First-principles data

Crystal & Space group & Functional & Distance to the convex hull [meV per atom] & Energy of cohesion [eV per atom] & Crystallographic density D$_{x}$ [g/cm³] & Formation energy with SOC [eV per atom] \\
\hline
monoclinic LiTlZrSe$_{3}$ & No. 11 & r2SCAN+rVV10 & 40 & 4.27 & 5.91 & -1.228 \\